When ScAuZr2O6 in I-42m, #121 is calculated with optB88-vdW (remark: doubtful: so small a gap may close between the k-points), the calculated bandgap is 0.07 eV.
We ran r2SCAN on InGa2ScN4 in P3m1, #156 and found that its calculated bandgap is 1.51 eV.
When a sheet of In6Se5S (-2.4% biaxial strain in its plane) is calculated with PBEsol, the calculated bandgap is 2.04 eV.
Measurements on AgNbO3 (perovskite) find a band gap of 2.8 eV. We ran HSE06@PBE on silver niobate (AgNbO3) in C2/m, #12 and found that its calculated bandgap is 2.89 eV.
When zinc blende gallium bismuthide in F-43m, #216 ((110) in-plane biaxial strain of -1%) is calculated with RPBE, the calculated bandgap is 0.00 eV.
In experiments on unstrained GaP (F-43m), the band gap is 2.24 eV (300 K). We ran GLLB-SC on cubic gallium phosphide (lattice parameters set to AlP values) and found that its calculated bandgap is 2.52 eV.
When GaIn2P2As in P3m1, #156 is calculated with optB86b-vdW, the calculated bandgap is 0.24 eV.
In the lab, Au (Fm-3m) shows a band gap of 0 eV (a metal, no gap). When gold (Au) in Im-3m, #229 is calculated with AM05, the calculated bandgap is 0.00 eV.
We ran HSE06+D3(BJ) on Sn2GeN4 in P21/m and found that its calculated bandgap is 1.90 eV.
We ran LDA on lead zirconate (PbZrO3) in I4/m, #87 and found that its calculated bandgap is 2.33 eV.
We ran rev-vdW-DF2 on HfZrTa2O8 in Pm, #6 (uniaxial strain ∥ [100]: -4.5%) and found that its calculated bandgap is 0.00 eV.
When Lu2BiAlO6 in I4/m, #87 is calculated with PBEsol, the calculated bandgap is 1.26 eV.